Simulation summary

* YAlNb2O8 [C2]: SevenNet-0 (machine-learned potential) (remark: doubtful: the cell and its end members may not have kept one structure) formation energy referenced to the C2/c phases of YNbO4 and AlNbO4 69.91 meV/atom